formula, symmetry, method, remark, result
Th3P4-type La₃Se₄, -, r²SCAN, -, median phonon energy weighted by contribution to the resistivity at 77 K 8.8 meV
Cs₂Sr₂(CO₃)₃, #199, r²SCAN, -, averaged Cs self-IFC 48 N/m; averaged Sr self-IFC 106 N/m; averaged C self-IFC 886 N/m; averaged O self-IFC 371 N/m
Ag₂BeGeO₄, #82, HSE06, -, ion-clamped dielectric constant 3.91; refractive index 1.98; birefringence magnitude 0.026; reflectivity below the band gap 0.108; optical polarizability 11.1 Å³ per formula unit
Pb4TiO6, Cc, r²SCAN, signs depend on the cell's orientation, ionic part of the EO coefficient r33 4.52 pm/V; ionic part of the EO coefficient r11 -2.67 pm/V; ionic part of the EO coefficient r23 -2.01 pm/V; ionic part of the EO coefficient r13 1.62 pm/V; ionic part of the EO coefficient r62 1.32 pm/V; ionic part of the EO coefficient r31 -1.70 pm/V